[scalar-relativistic PBE0] H–Pd pair (neutral atoms, isolated), lowest-energy electronic solution found, vs. two non-interacting atoms (remark: not checked against measurements): interaction energy ΔE_int at 1.2 Å = -0.915 eV, interaction energy ΔE_int at 1.3 Å = -1.809 eV
[scalar-relativistic PBE0] Mg–Mo pair (neutral atoms, isolated), lowest-energy electronic solution found, vs. two non-interacting atoms (remark: not checked against measurements): interaction energy ΔE_int at 1.1 Å = 65.53 eV, interaction energy ΔE_int at 1.2 Å = 43.46 eV, interaction energy ΔE_int at 1.3 Å = 29.06 eV, interaction energy ΔE_int at 1.4 Å = 19.88 eV, interaction energy ΔE_int at 1.5 Å = 14.06 eV, interaction energy ΔE_int at 1.6 Å = 10.17 eV
[scalar-relativistic ωB97M-V] Ar–Tc pair (neutral atoms, isolated), lowest-energy electronic solution found, vs. two non-interacting atoms (remark: not checked against measurements): interaction energy ΔE_int at 1.2 Å = 52.02 eV, interaction energy ΔE_int at 1.3 Å = 35.07 eV, interaction energy ΔE_int at 1.4 Å = 23.78 eV, interaction energy ΔE_int at 1.5 Å = 16.17 eV, interaction energy ΔE_int at 1.6 Å = 11.02 eV, interaction energy ΔE_int at 1.8 Å = 5.121 eV
[scalar-relativistic ωB97M-V] an isolated pair of neutral F and Cu atoms, lowest electronic state found, relative to the separate atoms (remark: not checked against measurements): interaction energy ΔE_int at 1 Å = 29.75 eV, interaction energy ΔE_int at 1.1 Å = 15.18 eV, interaction energy ΔE_int at 1.2 Å = 6.399 eV, interaction energy ΔE_int at 1.3 Å = 1.251 eV, interaction energy ΔE_int at 1.4 Å = -1.667 eV, interaction energy ΔE_int at 1.5 Å = -3.236 eV
[scalar-relativistic MP2] an isolated pair of neutral B and Ir atoms, lowest electronic state found, relative to the separate atoms (remark: not checked against measurements): interaction energy ΔE_int at 0.5 Å = 595.2 eV, interaction energy ΔE_int at 0.6 Å = 331.9 eV
[scalar-relativistic r²SCAN] P–Tc pair (neutral atoms, isolated), lowest-energy electronic solution found, vs. two non-interacting atoms (remark: not checked against measurements): interaction energy ΔE_int at 0.2 Å = 11592.2 eV, interaction energy ΔE_int at 0.25 Å = 7097.2 eV, interaction energy ΔE_int at 0.3 Å = 4656.3 eV, interaction energy ΔE_int at 0.35 Å = 3239.9 eV, interaction energy ΔE_int at 0.4 Å = 2313.4 eV, interaction energy ΔE_int at 0.45 Å = 1651.1 eV
[scalar-relativistic ωB97M-V] Ar–Sr pair (neutral atoms, isolated), lowest-energy electronic solution found, vs. two non-interacting atoms (remark: not checked against measurements): interaction energy ΔE_int at 0.25 Å = 7541.5 eV, interaction energy ΔE_int at 0.3 Å = 4935.9 eV, interaction energy ΔE_int at 0.35 Å = 3429.0 eV, interaction energy ΔE_int at 0.4 Å = 2472.7 eV, interaction energy ΔE_int at 0.45 Å = 1765.1 eV, interaction energy ΔE_int at 0.5 Å = 1286.0 eV
[scalar-relativistic PBE0] an isolated pair of neutral B and In atoms, lowest electronic state found, relative to the separate atoms (remark: not checked against measurements): interaction energy ΔE_int at 0.4 Å = 970.5 eV, interaction energy ΔE_int at 0.45 Å = 717.2 eV, interaction energy ΔE_int at 0.5 Å = 542.6 eV, interaction energy ΔE_int at 0.6 Å = 313.6 eV, interaction energy ΔE_int at 0.7 Å = 183.0 eV, interaction energy ΔE_int at 0.8 Å = 110.2 eV
[scalar-relativistic CCSD(T)] Br–Cs pair (neutral atoms, isolated), lowest-energy electronic solution found, vs. two non-interacting atoms (remark: not checked against measurements): interaction energy ΔE_int at 1.3 Å = 82.85 eV, interaction energy ΔE_int at 1.4 Å = 57.78 eV, interaction energy ΔE_int at 1.5 Å = 40.50 eV, interaction energy ΔE_int at 1.6 Å = 28.62 eV, interaction energy ΔE_int at 1.8 Å = 13.82 eV, interaction energy ΔE_int at 2 Å = 5.509 eV
[scalar-relativistic PBE0] an isolated pair of neutral H and S atoms, lowest electronic state found, relative to the separate atoms (remark: not checked against measurements): interaction energy ΔE_int at 0.6 Å = 33.60 eV, interaction energy ΔE_int at 0.7 Å = 17.58 eV, interaction energy ΔE_int at 0.8 Å = 8.066 eV, interaction energy ΔE_int at 0.9 Å = 2.468 eV, interaction energy ΔE_int at 1 Å = -0.756 eV, interaction energy ΔE_int at 1.1 Å = -2.526 eV
[scalar-relativistic MP2] Ne–Tc pair (neutral atoms, isolated), lowest-energy electronic solution found, vs. two non-interacting atoms (remark: not checked against measurements): interaction energy ΔE_int at 1.3 Å = 19.95 eV, interaction energy ΔE_int at 1.4 Å = 13.22 eV, interaction energy ΔE_int at 1.5 Å = 9.077 eV, interaction energy ΔE_int at 1.6 Å = 6.342 eV, interaction energy ΔE_int at 1.8 Å = 2.940 eV, interaction energy ΔE_int at 2 Å = 1.504 eV
[scalar-relativistic MP2] Mo–Cd pair (neutral atoms, isolated), lowest-energy electronic solution found, vs. two non-interacting atoms (remark: not checked against measurements): interaction energy ΔE_int at 2.6 Å = -0.125 eV, interaction energy ΔE_int at 2.8 Å = -0.286 eV
[scalar-relativistic PBE0] Rb–Mo pair (neutral atoms, isolated), lowest-energy electronic solution found, vs. two non-interacting atoms (remark: not checked against measurements): interaction energy ΔE_int at 0.3 Å = 9615.6 eV, interaction energy ΔE_int at 0.4 Å = 4530.1 eV, interaction energy ΔE_int at 0.45 Å = 3277.2 eV, interaction energy ΔE_int at 0.5 Å = 2338.2 eV, interaction energy ΔE_int at 0.6 Å = 1277.4 eV, interaction energy ΔE_int at 0.7 Å = 763.9 eV
[scalar-relativistic r²SCAN] an isolated pair of neutral C and Sb atoms, lowest electronic state found, relative to the separate atoms (remark: not checked against measurements): interaction energy ΔE_int at 0.5 Å = 662.2 eV, interaction energy ΔE_int at 0.6 Å = 375.8 eV, interaction energy ΔE_int at 0.7 Å = 221.8 eV, interaction energy ΔE_int at 0.8 Å = 136.2 eV, interaction energy ΔE_int at 0.9 Å = 86.47 eV, interaction energy ΔE_int at 1 Å = 55.17 eV
[scalar-relativistic PBE0] Mo–Te pair (neutral atoms, isolated), lowest-energy electronic solution found, vs. two non-interacting atoms (remark: not checked against measurements): interaction energy ΔE_int at 1.4 Å = 52.04 eV, interaction energy ΔE_int at 1.5 Å = 34.44 eV, interaction energy ΔE_int at 1.6 Å = 21.73 eV, interaction energy ΔE_int at 1.8 Å = 7.571 eV, interaction energy ΔE_int at 2 Å = 1.192 eV, interaction energy ΔE_int at 2.2 Å = -1.498 eV
[scalar-relativistic ωB97M-V] an isolated pair of neutral K and Kr atoms, lowest electronic state found, relative to the separate atoms (remark: not checked against measurements): interaction energy ΔE_int at 1.2 Å = 69.50 eV, interaction energy ΔE_int at 1.3 Å = 50.59 eV, interaction energy ΔE_int at 1.4 Å = 37.54 eV, interaction energy ΔE_int at 1.5 Å = 27.75 eV, interaction energy ΔE_int at 1.6 Å = 20.42 eV, interaction energy ΔE_int at 1.8 Å = 10.93 eV
[scalar-relativistic CCSD(T)] an isolated pair of neutral N and Ar atoms, lowest electronic state found, relative to the separate atoms (remark: not checked against measurements): interaction energy ΔE_int at 1.4 Å = 5.594 eV, interaction energy ΔE_int at 1.5 Å = 4.486 eV, interaction energy ΔE_int at 1.6 Å = 3.817 eV, interaction energy ΔE_int at 1.8 Å = 3.161 eV, interaction energy ΔE_int at 2 Å = 1.722 eV, interaction energy ΔE_int at 2.2 Å = 0.874 eV
[scalar-relativistic Hartree-Fock] Fe–Sb pair (neutral atoms, isolated), lowest-energy electronic solution found, vs. two non-interacting atoms (remark: not checked against measurements): interaction energy ΔE_int at 2.2 Å = 1.545 eV
[scalar-relativistic Hartree-Fock] Br–La pair (neutral atoms, isolated), lowest-energy electronic solution found, vs. two non-interacting atoms (remark: not checked against measurements): interaction energy ΔE_int at 0.3 Å = 11410.9 eV, interaction energy ΔE_int at 0.35 Å = 7756.7 eV, interaction energy ΔE_int at 0.4 Å = 5310.1 eV, interaction energy ΔE_int at 0.45 Å = 3765.4 eV, interaction energy ΔE_int at 0.5 Å = 2768.7 eV, interaction energy ΔE_int at 0.6 Å = 1604.5 eV
[scalar-relativistic MP2] Ca–Br pair (neutral atoms, isolated), lowest-energy electronic solution found, vs. two non-interacting atoms (remark: not checked against measurements): interaction energy ΔE_int at 0.9 Å = 193.7 eV, interaction energy ΔE_int at 1 Å = 128.4 eV, interaction energy ΔE_int at 1.1 Å = 85.99 eV, interaction energy ΔE_int at 1.3 Å = 40.89 eV, interaction energy ΔE_int at 1.4 Å = 28.44 eV, interaction energy ΔE_int at 1.5 Å = 19.03 eV
[scalar-relativistic MP2] an isolated pair of neutral Mg and Br atoms, lowest electronic state found, relative to the separate atoms (remark: not checked against measurements): interaction energy ΔE_int at 1.2 Å = 35.79 eV, interaction energy ΔE_int at 1.3 Å = 24.23 eV, interaction energy ΔE_int at 1.4 Å = 15.76 eV, interaction energy ΔE_int at 1.5 Å = 9.612 eV, interaction energy ΔE_int at 1.6 Å = 5.246 eV, interaction energy ΔE_int at 1.8 Å = 0.151 eV
[scalar-relativistic Hartree-Fock] Kr–Sn pair (neutral atoms, isolated), lowest-energy electronic solution found, vs. two non-interacting atoms (remark: not checked against measurements): interaction energy ΔE_int at 0.7 Å = 916.3 eV, interaction energy ΔE_int at 0.8 Å = 561.1 eV, interaction energy ΔE_int at 0.9 Å = 347.2 eV, interaction energy ΔE_int at 1 Å = 222.3 eV, interaction energy ΔE_int at 1.1 Å = 147.7 eV, interaction energy ΔE_int at 1.2 Å = 100.9 eV
[scalar-relativistic Hartree-Fock] F–Sn pair (neutral atoms, isolated), lowest-energy electronic solution found, vs. two non-interacting atoms (remark: not checked against measurements): interaction energy ΔE_int at 0.5 Å = 905.4 eV, interaction energy ΔE_int at 0.6 Å = 509.8 eV, interaction energy ΔE_int at 0.7 Å = 302.1 eV, interaction energy ΔE_int at 0.8 Å = 187.5 eV, interaction energy ΔE_int at 0.9 Å = 120.2 eV, interaction energy ΔE_int at 1 Å = 76.31 eV
[scalar-relativistic r²SCAN] Be–Cu pair (neutral atoms, isolated), lowest-energy electronic solution found, vs. two non-interacting atoms (remark: not checked against measurements): interaction energy ΔE_int at 1.4 Å = 1.581 eV, interaction energy ΔE_int at 1.5 Å = 0.209 eV, interaction energy ΔE_int at 1.6 Å = -0.706 eV, interaction energy ΔE_int at 1.8 Å = -1.638 eV